Simulation summary

compound & space group & theory & result \\
\hline
AgBSe2 & P-1, #2 & r2SCAN+rVV10 & electron affinity (EA) of a single layer 4.01 eV; overall nucleus-to-nucleus thickness of the 2D sheet 3.35 Å; d_interlayer (bulk) 6.07 Å; distance of closest approach between atoms of different layers 3.66 Å \\
GeNb2Te4 & P2_1/c, #14 & r2SCAN+rVV10 & electron affinity (EA) of a single layer 4.36 eV; overall nucleus-to-nucleus thickness of the 2D sheet 3.78 Å; d_interlayer (bulk) 7.18 Å; distance of closest approach between atoms of different layers 3.86 Å \\
Li2MnI4 & I-42m, #121 & r2SCAN+U+rVV10 & electron affinity (EA) of a single layer 2.85 eV; single-layer total magnetization 5 μB per formula unit; overall nucleus-to-nucleus thickness of the 2D sheet 3.01 Å; layer strain upon isolation from the bulk -4.0 %; d_interlayer (bulk) 5.23 Å; distance of closest approach between atoms of different layers 4.23 Å \\
stannous pyrophosphate (Sn2P2O7) & C2/c, #15 & r2SCAN+rVV10 & electron affinity (EA) of a single layer 1.58 eV; overall nucleus-to-nucleus thickness of the 2D sheet 4.56 Å; d_interlayer (bulk) 5.82 Å; distance of closest approach between atoms of different layers 2.93 Å \\
InICl2 & C2/m & r2SCAN+rVV10 & electron affinity (EA) of a single layer 4.07 eV; overall nucleus-to-nucleus thickness of the 2D sheet 3.47 Å; d_interlayer (bulk) 6.29 Å; distance of closest approach between atoms of different layers 3.78 Å \\
RhPoAt & C2/m & r2SCAN+rVV10 & electron affinity (EA) of a single layer 3.93 eV; overall nucleus-to-nucleus thickness of the 2D sheet 3.25 Å; d_interlayer (bulk) 6.23 Å; distance of closest approach between atoms of different layers 3.95 Å \\
SrAu2SnS4 & I222 & r2SCAN+rVV10 & electron affinity (EA) of a single layer 3.74 eV; overall nucleus-to-nucleus thickness of the 2D sheet 2.94 Å; d_interlayer (bulk) 4.02 Å; distance of closest approach between atoms of different layers 3.11 Å \\
Co2ClF3 & C2/m, #12 & r2SCAN+U+rVV10 & electron affinity (EA) of a single layer 3.90 eV; overall nucleus-to-nucleus thickness of the 2D sheet 3.49 Å; d_interlayer (bulk) 5.16 Å; distance of closest approach between atoms of different layers 3.19 Å \\
SnAs2Se4 & R-3m, #166 & r2SCAN+rVV10 & electron affinity (EA) of a single layer 4.75 eV; overall nucleus-to-nucleus thickness of the 2D sheet 10.02 Å; layer strain upon isolation from the bulk -0.4 %; d_interlayer (bulk) 12.82 Å; distance of closest approach between atoms of different layers 3.62 Å \\
UGeSe4 & P2/m, #10 & r2SCAN+rVV10 & electron affinity (EA) of a single layer 5.56 eV; overall nucleus-to-nucleus thickness of the 2D sheet 2.95 Å; layer strain upon isolation from the bulk 0.0 %; d_interlayer (bulk) 5.97 Å; distance of closest approach between atoms of different layers 3.74 Å \\
PtP2O6F2 & P-3, #147 & r2SCAN+rVV10 & electron affinity (EA) of a single layer 4.98 eV; overall nucleus-to-nucleus thickness of the 2D sheet 6.23 Å; layer strain upon isolation from the bulk -0.2 %; d_interlayer (bulk) 6.79 Å; distance of closest approach between atoms of different layers 2.83 Å \\
AlSiSe3 & P-31m, #162 & r2SCAN+rVV10 & electron affinity (EA) of a single layer 3.48 eV; overall nucleus-to-nucleus thickness of the 2D sheet 3.27 Å; layer strain upon isolation from the bulk 0.0 %; d_interlayer (bulk) 6.68 Å; distance of closest approach between atoms of different layers 3.87 Å \\